{"formula": "interstitial H in amorphous In2O3 (in cells of 150 atoms)", "case": "150-atom sample no. 6, Fermi level at the conduction band minimum, against ½H2", "xc": "DFT-HSE06", "remark": "a learned potential made the glass; the activation energy is too high, to judge by measurements on In-Ga-Zn oxides", "lowest formation energy plus long-range migration barrier (charge +1) [eV]": -0.30}
{"formula": "H_i defect in amorphous In-W oxide, cation ratio In:W = 5:1", "case": "EF at CBM, ½H2 as reference state, 165-atom structure no. 3", "xc": "DFT-r2SCAN", "remark": "a learned potential made the glass; the activation energy is too high, to judge by measurements on In-Ga-Zn oxides", "lowest formation energy plus long-range migration barrier (charge +1) [eV]": 0.27}